DFT results

crystal, symmetry, system, functional, largest spin moment on one atom [μB], energy relative to the unstrained cell [meV/atom], "mean in-plane stress, positive in tension [GPa]"
Cu2MnSiSe4, I-42m, +0.8% biaxial strain in the (001) plane, hybrid DFT (HSE06), 4.573, 0.713, 0.623